First-principles data

Calculations on a (100)-oriented CaPtH4 surface (No. 71) (film thickness 11.6 Å) with HSE yield a CBM depth below vacuum of 3.51 eV. With r²SCAN+SOC, we obtain for a (0001)-oriented Mg3Zr2 surface (No. 166) (film thickness 12.9 Å) (remark: doubtful: it includes the strain energy of another functional's geometry) a surface energy σ of 2.10 J m⁻².